Within BEEF-vdW, Zr₄BN [Imma] (compare: mixture) is found to have a BEEF-vdW formation energy of -0.785 eV atom⁻¹, a BEEF-vdW ensemble standard deviation of the formation energy of 0.103 eV atom⁻¹, an ensemble spread of the energy of decomposition into competing phases of 39 meV per atom and a share of ensemble functionals that energetically favor it over the mixture of competing phases of 5 %.
tantalum nitride (Ta₅N₆) [P6₃/mcm] (compare: mixture) was studied in BEEF-vdW, where its BEEF-vdW formation energy equals -1.036 eV atom⁻¹, its BEEF-vdW ensemble standard deviation of the formation energy equals 0.210 eV atom⁻¹, its ensemble spread of the energy of decomposition into competing phases equals 38 meV per atom and its share of ensemble functionals that energetically favor it over the mixture of competing phases equals 40 %.
scandium zirconium nitride (Sc₂Zr₂N₃) [C2/m] (compare: mixture) was studied in BEEF-vdW, where its BEEF-vdW formation energy equals -1.535 eV atom⁻¹, its BEEF-vdW ensemble standard deviation of the formation energy equals 0.201 eV atom⁻¹, its ensemble spread of the energy of decomposition into competing phases equals 22 meV per atom and its share of ensemble functionals that energetically favor it over the mixture of competing phases equals 0.00 %.
MgCo6Ge6 [P6/mmm] (compare: mixture) was studied in BEEF-vdW, where its BEEF-vdW formation energy equals -0.149 eV atom⁻¹, its BEEF-vdW ensemble standard deviation of the formation energy equals 0.119 eV atom⁻¹, its ensemble spread of the energy of decomposition into competing phases equals 37 meV per atom and its share of ensemble functionals that energetically favor it over the mixture of competing phases equals 46 %.